formula & space group & system & method & remark & result & expt. \\
\hline
lithium lanthanum iron oxide LiLa$_2$FeO$_6$ & R$\bar{3}$ & (0001)-oriented surface & r2SCAN+U & - & H$_2$O adsorption energy at a metal or metalloid cation site -0.96 eV; NH$_3$ adsorption energy at a metal or metalloid cation site -0.76 eV; E$_{ads}$(H$_2$O) − E$_{ads}$(NH$_3$) on a metal or metalloid ion -0.19 eV & - \\
Al3O3N & R-3m & - & r2SCAN & - & elastic shear modulus 150 GPa; Young's modulus 370 GPa & Al3O3N (spinel, Fd-3m): Young's modulus = 330 GPa (298 K) \\
SnWO4 & Pnna & - & HSE06 with spin-orbit coupling where it matters, at 300 K & - & electron density-of-states effective mass (HSE06) 3.40 m_e & - \\
bismuth oxide Bi$_{25}$O$_{38}$ & P1 & - & r2SCAN+rVV10 & the magnetic order is undecided & net magnetic moment μ 0.02 μB/atom & - \\